Calculated properties

When the Sc-Pt-Ga compound Sc3PtGa5 (space group P-62m, #189) is calculated with r2SCAN+D3(BJ), the formation energy is -0.91 eV per atom. We ran DFT-LDA on ordered Hf0.5Zr0.5Se5 (space group Amm2, #38) (remark: doubtful: it includes the strain energy of another functional's geometry) and found that its formation energy is -0.69 eV per atom. We ran PET-OMat-S (machine-learned potential) on Li2BaSnTe2Se2 (space group Fmm2) and found that its formation energy is -1.03 eV per atom. We ran r2SCAN meta-GGA on BaSr2Al3Sn3H3 (space group R3, #146) and found that its formation energy is -0.57 eV per atom. When NbCu5 (space group Cmmm) is calculated with r2SCAN+rVV10, the formation energy is 0.11 eV per atom. When HfTa2TiN2 (space group Pm) is calculated with SevenNet-l3i5 (machine-learned potential), the formation energy is -1.11 eV per atom. When BaSbO3 (space group C2/m, #12) is calculated with DFT (PBEsol), the formation energy is -2.10 eV per atom. When indium hafnium fluoride (InHfF5) (space group Imm2, #44) is calculated with DFT (PBEsol), the formation energy is -3.11 eV per atom. When RaMgBiH (space group P3m1) is calculated with DFT (PBEsol), the formation energy is -0.62 eV per atom. We ran DFT (PBEsol) on the V-Rh-Al compound V5RhAl2 (space group P-4m2, #115) and found that its formation energy is -0.34 eV per atom. We ran DFT-LDA on RbNa2BN2 (space group I4/mmm, #139) and found that its formation energy is -0.86 eV per atom. We ran DFT (PBEsol) on the Ag-Au-Zn compound AgAu5Zn4 (space group C2/m, #12) and found that its formation energy is -0.17 eV per atom. When SbO2 (space group C2/m) is calculated with rVV10, the formation energy is -1.03 eV per atom. Experiment gives Sb2O4 (cervantite, Pna21) a formation enthalpy of -907.5 kJ/mol (298.15 K). We ran r2SCAN-L on magnesium tantalum carbide (MgTa2C) (space group R3m, #160) (remark: doubtful: it includes the strain energy of another functional's geometry) and found that its formation energy is -0.33 eV per atom. When cesium rhodium selenide (CsRhSe2) (space group P-3m1, #164) is calculated with DFT-LDA (remark: doubtful: it includes the strain energy of another functional's geometry), the formation energy is -0.72 eV per atom. We ran DFT (PBEsol) on lanthanum yttrium oxide (La2YO3) (space group P-3m1, #164) and found that its formation energy is -2.98 eV per atom. When Cu3BS4 (space group I-42m, #121) is calculated with DFT (PBEsol), the formation energy is -0.37 eV per atom. When sodium gold iodide (NaAuI2) (space group P63/mmc, #194) is calculated with optB86b-vdW, the formation energy is -0.79 eV per atom. When TiWGe2Si2 (space group F222, #22) is calculated with DFT (PBEsol), the formation energy is -0.36 eV per atom. We ran vdW-DF2 on the Pt-Ir-Zn compound Pt2IrZn (space group Cmmm, #65) and found that its formation energy is -0.20 eV per atom. We ran SG4 on AlB4P3As2 (space group R3m, #160) and found that its formation energy is -0.14 eV per atom. We ran HSE06 hybrid DFT on the Nb-Pd compound NbPd2 (space group Immm, #71) and found that its formation energy is -0.54 eV per atom. When TiSb2O6F2 (space group P-3, #147) is calculated with SevenNet-l3i5+D3(BJ) (machine-learned potential), the formation energy is -1.83 eV per atom. We ran r2SCAN meta-GGA on Fe3MoAl2 (space group P3m1) and found that its formation energy is -0.09 eV per atom. When the Ba-Co-Ir-Cu compound Ba2Co3IrCu2 (space group Pm, #6) is calculated with DFT (PBEsol), the formation energy is 0.10 eV per atom. When monoclinic Ba2BiTaO6 is calculated with WC, the formation energy is -2.71 eV per atom. When Ga4NP3 (space group P3m1, #156) is calculated with DFT-LDA, the formation energy is -0.28 eV per atom. When Cs2PtCl2Br2 (space group Pmm2, #25) is calculated with SevenNet-0 (machine-learned potential), the formation energy is -1.37 eV per atom. When rubidium cadmium yttrium fluoride (RbCdYF6) (space group P312, #149) is calculated with r2SCAN+D3(BJ)-ATM (remark: doubtful: it includes the strain energy of another functional's geometry), the formation energy is -3.42 eV per atom. When the Cu-Zn compound Cu2Zn3 (space group P-3m1, #164) is calculated with RPA@r2SCAN, the formation energy is -0.03 eV per atom. When Cu2Zn3 (phase not stated) is measured, the formation enthalpy is -16 kcal/mol (298 K). When Ge4Sn (space group C2/m) is calculated with rev-vdW-DF2 (remark: doubtful: it includes the strain energy of another functional's geometry), the formation energy is 0.03 eV per atom. When Sc2CSb (space group P63/mmc, #194) is calculated with r2SCAN meta-GGA, the formation energy is -0.92 eV per atom.